Calculated properties

Pd5 Te1 (C2/m, no. 12) by r2SCAN meta-GGA → mass density 11.25 g/cm³, energy relative to competing phases -16 meV/atom, cohesive energy of the solid 4.00 eV atom⁻¹, density of states at the Fermi level 0.52 per eV per atom
In6 N4 Ni13 Pd4 Pt1 (Pmm2, no. 25) by r2SCAN meta-GGA → mass density 10.04 g/cm³, energy relative to competing phases 57 meV/atom, cohesive energy of the solid 4.33 eV atom⁻¹, density of states at the Fermi level 0.41 per eV per atom
Au1 C8 Ca2 Pt1 (P6̄m2, no. 187) by r2SCAN meta-GGA → mass density 5.62 g/cm³, energy relative to competing phases 90 meV/atom, cohesive energy of the solid 6.40 eV atom⁻¹, density of states at the Fermi level 0.29 per eV per atom
TlBiS₂ (thallium bismuth disulfide) (R3̄m, no. 166) by r²SCAN+rVV10 → mass density 7.40 g/cm³, energy relative to competing phases -22 meV/atom, cohesive energy of the solid 3.25 eV atom⁻¹
Al2 Ge3 O9 (P1̄, no. 2) by r2SCAN meta-GGA → mass density 5.41 g/cm³, energy relative to competing phases 33 meV/atom, cohesive energy of the solid 5.50 eV atom⁻¹
Mn1 O5 Si1 Sr1 (C2/c, no. 15) by r2SCAN meta-GGA → mass density 4.53 g/cm³, energy relative to competing phases 36 meV/atom, cohesive energy of the solid 5.75 eV atom⁻¹
Cs1 Ir1 O3 (P6₃/mmc, no. 194) by r2SCAN meta-GGA → mass density 6.79 g/cm³, energy relative to competing phases -15 meV/atom, cohesive energy of the solid 4.45 eV atom⁻¹
Al1 Cu8 Lu7 Pt16 (P4/mmm, no. 123) by r2SCAN meta-GGA → mass density 16.05 g/cm³, energy relative to competing phases 16 meV/atom, cohesive energy of the solid 5.77 eV atom⁻¹, density of states at the Fermi level 0.15 per eV per atom
Th2CmO6 (Immm) by r2SCAN meta-GGA → mass density 10.51 g/cm³, energy relative to competing phases 17 meV/atom, cohesive energy of the solid 7.42 eV atom⁻¹
B1 Nb12 Si11 (Amm2, no. 38) by r2SCAN meta-GGA → mass density 6.61 g/cm³, energy relative to competing phases 68 meV/atom, cohesive energy of the solid 6.21 eV atom⁻¹, density of states at the Fermi level 0.45 per eV per atom
zircon gadolinium orthovanadate by r2SCAN meta-GGA → mass density 5.48 g/cm³, energy relative to competing phases -212 meV/atom, cohesive energy of the solid 6.59 eV atom⁻¹ [expt.: density 5.48 g/cm³ (zircon, single crystal)]
Pd3 Te1 (I4/mmm, no. 139) by r2SCAN meta-GGA → mass density 9.43 g/cm³, energy relative to competing phases 89 meV/atom, cohesive energy of the solid 3.83 eV atom⁻¹, density of states at the Fermi level 0.79 per eV per atom
Ge3 O8 Zn2 (P4₃32, no. 212) by r2SCAN meta-GGA → mass density 5.71 g/cm³, energy relative to competing phases 5 meV/atom, cohesive energy of the solid 4.65 eV atom⁻¹ [expt.: density 5.72 g/cm³ (ordered spinel, X-ray density)]
Ca7 Mn8 O48 Te8 Zn1 (P312, no. 149) by r²SCAN+U → mass density 4.87 g/cm³, energy relative to competing phases 6 meV/atom
Hg2 S1 Te1 Ti1 (P3̄m1, no. 164) by r2SCAN meta-GGA → mass density 7.71 g/cm³, energy relative to competing phases 85 meV/atom, cohesive energy of the solid 2.83 eV atom⁻¹, density of states at the Fermi level 0.25 per eV per atom
N8 Rb1 Ti6 (P2₁/m, no. 11) by r2SCAN meta-GGA → mass density 4.32 g/cm³, cohesive energy of the solid 6.08 eV atom⁻¹, density of states at the Fermi level 0.254 per eV per atom
Cu1 Ni1 (R3̄m, no. 166) by r2SCAN meta-GGA → mass density 9.28 g/cm³, energy relative to competing phases 30 meV/atom, cohesive energy of the solid 4.24 eV atom⁻¹, density of states at the Fermi level 1.00 per eV per atom
K2 O5 Th2 (C2/m, no. 12) by r2SCAN meta-GGA → mass density 5.51 g/cm³, energy relative to competing phases 168 meV/atom, cohesive energy of the solid 6.19 eV atom⁻¹
rock-salt ScN (Fm-3m) by r2SCAN meta-GGA → mass density 4.30 g/cm³, cohesive energy of the solid 6.58 eV atom⁻¹ [expt.: density 4.21 g/cm³ (cubic, theoretical density), cohesive energy 6.7 eV per atom (rock-salt)]
FeOF (iron(III) oxyfluoride) (P2/m, no. 10) by r²SCAN+U → mass density 4.60 g/cm³, energy relative to competing phases 21 meV/atom [expt.: FeOF (rutile, P42/mnm): density 4.53 g/cm³ (directly observed density)]
V2O5 (C2/m) by r²SCAN+rVV10 → mass density 3.50 g/cm³, energy relative to competing phases 8 meV/atom, cohesive energy of the solid 5.94 eV atom⁻¹ [expt.: V2O5 (Pmmn): density 3.36 g/cm³ (293 K), cohesive energy 5.56 eV per atom]
Al3 Au1 Sc2 (R3̄m, no. 166), no spin by r2SCAN meta-GGA → mass density 5.69 g/cm³, cohesive energy of the solid 4.37 eV atom⁻¹, density of states at the Fermi level 0.781 per eV per atom
Ac5 Ba1 Sb2 Te4 (P4/mmm, no. 123) by r²SCAN+rVV10 → mass density 7.30 g/cm³, energy relative to competing phases 13 meV/atom, cohesive energy of the solid 4.85 eV atom⁻¹, density of states at the Fermi level 0.38 per eV per atom
O14 Ru3 Ti1 Tl4 (R3̄m, no. 166) by r2SCAN meta-GGA → mass density 8.63 g/cm³, cohesive energy of the solid 4.57 eV atom⁻¹, density of states at the Fermi level 0.194 per eV per atom